Simulation summary

CaHfSb2 in Cm
functional: PET-MAD-S 1.6 (machine-learned potential)
highest zone-center phonon frequency of the computed cell: 192.3 cm⁻¹

InGa2AlP2As2 in #8
functional: GFN1-xTB (tight binding)
highest zone-center phonon frequency of the computed cell: 393.0 cm⁻¹

La4Au2Zn3Ag3 in Fmm2
functional: MACE-MPA-0 (machine-learned potential)
highest zone-center phonon frequency of the computed cell: 141.4 cm⁻¹

ordered Lu2Te2.5S0.5 in #6
functional: HSE06
highest zone-center phonon frequency of the computed cell: 255.8 cm⁻¹
excess enthalpy over a mechanical mixture of P21/m Lu2Te3 and P21/m Lu2S3: 6.402 meV per atom

Cs6Au2IBr3 in C2
functional: r2SCAN
highest zone-center phonon frequency of the computed cell: 85.29 cm⁻¹
excess enthalpy over a mechanical mixture of Immm Cs3AuI2 and Immm Cs3AuBr2: 2.421 meV per atom

alpha-AgGaO2 in #166
functional: MACE-MPA-0 (machine-learned potential)
highest zone-center phonon frequency of the computed cell: 603.0 cm⁻¹

CsAlC2S6 in R-3
functional: HSE06
highest zone-center phonon frequency of the computed cell: 933.4 cm⁻¹

K5AuBr4 in #12
functional: PBEsol
highest zone-center phonon frequency of the computed cell: 131.6 cm⁻¹

BaMnNiSb2 in #22
functional: SevenNet-l3i5 (machine-learned potential)
highest zone-center phonon frequency of the computed cell: 147.4 cm⁻¹

CaMgSeS in #38
functional: PBEsol
highest zone-center phonon frequency of the computed cell: 347.9 cm⁻¹

ordered P2Se0.75S0.25 in #1
functional: r2SCAN+D3(BJ)
highest zone-center phonon frequency of the computed cell: 506.7 cm⁻¹
excess enthalpy over a mechanical mixture of C2/m P2Se and C2/m P2S: 0.334 meV per atom

NaTlSSe in #24
functional: r2SCAN
highest zone-center phonon frequency of the computed cell: 272.6 cm⁻¹